DFT results

Compound; Space group; Case; Functional; Remark; Work function [eV]
(110)-oriented tetragonal MgY2Se3 surface; I4/mmm, no. 139; d_slab = 11.2 Å; HSE06; -; 2.74
ScOI; -; N at the O position (N_O) (site 2 of 2) in a sheet, 1 in every 8 substituted; PBEsol; doubtful; 5.94
(010)-oriented orthorhombic Y3Ni2Si2 surface; Immm, no. 71; d_slab = 4.1 Å; r²SCAN; -; 3.34
Sc3Pt2Ga3; -; (10-10) thin film, about 12 Å thick, orientation given in the ordered crystal's axes, with iridium in place of the outermost platinum; rev-vdW-DF2; -; 3.71
CaCo2P2; -; (100) film, about 8 Å thick (on the ordered crystal's own axes), with Sr for the outermost Ca; PBEsol; -; 3.50
FrRbO4; C2/m; (010) surface, 6.4 Å film; r2SCAN+D3(BJ)-ATM; -; 3.88
(100)-oriented tetragonal LuPb2 surface; I4/mmm, no. 139; d_slab = 7.7 Å; HSE06; -; 3.65
(110)-oriented cubic AgInSn surface; F-43m, no. 216; d_slab = 7.0 Å; HSE06; -; 4.25
YScSb2; -; (001) thin film, parent-cubic {110} orientation, thickness of about 8 Å, with replacement of the outermost antimony by bismuth; HSEsol; doubtful: this k-mesh is coarse for a metal; 4.02
(11-20)-oriented rhombohedral Mg4RhAu2Ag surface; R-3m, no. 166; d_slab = 6.8 Å; r²SCAN; -; 4.14
(100)-oriented orthorhombic Co7Cu surface; Imm2, no. 44; d_slab = 6.1 Å; LDA; -; 4.32
(001)-oriented orthorhombic Ca2ScO3 surface; Immm, no. 71; d_slab = 9.9 Å; HSE06; -; 3.43
TiRuRhZn; -; (110) film, about 9 Å thick, with Ir for the outermost Rh; r²SCAN; -; 4.75
PdCu3; I4/mmm; (100) surface, 5.5 Å film; r2SCAN+SOC; doubtful: the k-mesh, or the interpolation on it, may be too coarse; 4.57
(001)-oriented tetragonal ZrTa2C3 surface; I4/mmm, no. 139; d_slab = 6.8 Å; r2SCAN+rVV10; -; 3.62
Rh3Cu; I4/mmm; (100) surface, 9.3 Å film; HSE03; -; 5.01
(101)-oriented tetragonal ThAsS surface; P4/nmm, no. 129; d_slab = 10.7 Å; r2SCAN+D4; -; 3.99
(10-10)-oriented rhombohedral PdNiCu2 surface; R-3m, no. 166; d_slab = 4.5 Å; HISS; doubtful; 4.52
Mg3La; -; (0001) thin film, t ≈ 8 Å, outermost La atoms replaced with Ca; vdW-DF-cx; -; 2.60
(100)-oriented tetragonal Sc2ZnAl2 surface; P4/mbm, no. 127; d_slab = 9.8 Å; r²SCAN; -; 3.53
(010)-oriented orthorhombic LaY2RhPd2Sn3 surface; Amm2, no. 38; d_slab = 12.9 Å; HSE06; -; 3.25
Mg2InN; -; (11-20) thin film, about 8 Å thick, orientation given in the ordered crystal's axes, with scandium in place of the outermost indium; PBEsol; -; 3.62
Zr2SeTe3; P-3m1; sheet, 2 layers; r2SCAN+SOC; doubtful; 4.97
(110)-oriented tetragonal MgSc3Au2 surface; P4/mmm, no. 123; d_slab = 9.7 Å; HISS; -; 3.87
(010)-oriented orthorhombic Sr3PdP4 surface; Immm, no. 71; d_slab = 13.6 Å; HSE06; -; 3.36
(11-20)-oriented rhombohedral Y2PTe surface; R-3m, no. 166; d_slab = 8.1 Å; HSE06; -; 3.16
(010)-oriented monoclinic Y6BSe3S2 surface; C2/m, no. 12; d_slab = 11.7 Å; rev-vdW-DF2; -; 2.89
(110)-oriented tetragonal Co2Pt surface; I4/mmm, no. 139; d_slab = 3.7 Å; PBEsol+SOC; -; 5.15
(001)-oriented orthorhombic Hf2CuSi4 surface; Cmcm, no. 63; d_slab = 9.1 Å; BEEF-vdW; -; 4.61
PdNi2B; Cmcm; (001) surface, 6.6 Å film; r²SCAN; -; 4.19
(010)-oriented monoclinic Ba2MgAl2As4 surface; C2/m, no. 12; d_slab = 6.1 Å; r²SCAN; doubtful: the cell's symmetry or starting geometry may have kept it from a lower structure; 3.30
(11-20)-oriented hexagonal ordered Ta1.5Nb0.5CN surface; P-6m2, no. 187; d_slab = 6.0 Å; PBEsol; -; 4.31